TASK run on PbFCl-type barium fluorochloride finished: calculated excess of the least direct gap over the band gap in TASK = 0.00 eV
r²SCAN run on Lu2Co (I4/mcm, no. 140) finished: magnetic moment = 0.0 μB/atom
r2SCAN run on MgTe–ZnTe mixed crystal with 45% ZnTe and Li impurities at a density of 10^15.8 cm⁻³ (growth conditions: 700 °C, anion share 1) finished: log10 of the holes per cm³ = 17.22, log10 of the compensating charge per cm³ = 13.34, supersaturation = -1.16 eV
PBEsol run on Si: the Si(001) surface with 1 As, 2 P and 2 H added, structure 01b88a finished: energy from the start = -0.05 eV